First-principles data

1. Mg9Sb2AsN3 (Cmmm): hybrid DFT (HSE06) calculated direct gap Eg^dir 1.74 eV
2. La2Pd5Si2 (No. 123): DFT (r2SCAN) ρ 8.64 g/cc, energy relative to competing phases 24 meV per atom, E_coh per atom 5.10 eV per atom, D(EF) 0.45 per eV per atom
3. MoFe17NiAs10 (No. 3): DFT (r2SCAN) ρ 7.48 g/cc, energy relative to competing phases 76 meV per atom, E_coh per atom 4.11 eV per atom, D(EF) 0.52 per eV per atom
4. La2Os3B5 (No. 5): r2SCAN+rVV10 cell volume per atom 14 Å3/atom
5. BeIn15As15Te (No. 8): HSEsol ρ 5.69 g/cc, energy relative to competing phases 14 meV per atom
6. ReAlSi (I4mm): DFT (r2SCAN) ρ 9.92 g/cc, energy relative to competing phases 14 meV per atom, E_coh per atom 5.78 eV per atom
7. Ni5BeGe3 (No. 193): DFT (r2SCAN) calculated electronic band gap 0.0 eV
8. In4Al5As9 (No. 119): DD-r2SCANH with spin-orbit coupling DD-r2SCANH minimum direct gap minus fundamental gap 0.00 eV
9. RbBa4Nb13O22 (No. 107): DFT (r2SCAN) D(EF) 0.207 per eV per atom
10. ZrSe5 (No. 63): rev-vdW-DF2 total magnetic moment per atom 0.0 Bohr magnetons per atom
11. AuAlO2 (No. 166), elements: metals: DFT (r2SCAN) minimum site-exchange energy of two unlike atoms 6.74 eV
12. Cu2InBS4 (No. 82): hybrid DFT (HSE06) calculated electronic band gap 2.5 eV
13. CsLa12Zn6Ge5AsO13 (No. 6): DFT (r2SCAN) total magnetic moment per atom 0.0 Bohr magnetons per atom
14. YIr3B (No. 8), non-spin-polarized: DFT (r2SCAN) ρ 14.85 g/cc, E_coh per atom 7.05 eV per atom, D(EF) 0.441 per eV per atom
15. LiZn3InS5 (No. 1): r2SCAN+rVV10 bulk modulus 63 GPa
16. Mg3CdTe4 (No. 121): r2SCAN+rVV10 elastic shear modulus 13 GPa, Young's modulus E 36 GPa
17. Ti19N20 (P4/mmm): DFT (r2SCAN) total magnetic moment per atom 0.0 Bohr magnetons per atom
18. Zr2O3Te (No. 129): hybrid DFT (HSE06) calculated electronic band gap 1.5 eV
19. Ba2PdSi (No. 160): r2SCAN+rVV10 calculated electronic band gap 0.0 eV
20. Rh2Ir2Cu (No. 164): DFT (r2SCAN) total magnetic moment per atom 0.0 Bohr magnetons per atom
21. Ag2CuVO4 (Cc), (11-2) surface: DFT (r2SCAN) E_surf 0.5 J/m2
22. Cd2Zn3I8 (No. 11): r2SCANh formation enthalpy -0.7 eV per atom
23. Cs2InGaO4 (I-4): hybrid DFT (HSE06) total magnetic moment per atom 0.0 Bohr magnetons per atom
24. IrAuSn2 (P-3m1): r2SCAN+rVV10 ρ 12.58 g/cc, energy relative to competing phases 10 meV per atom, E_coh per atom 4.81 eV per atom, D(EF) 0.37 per eV per atom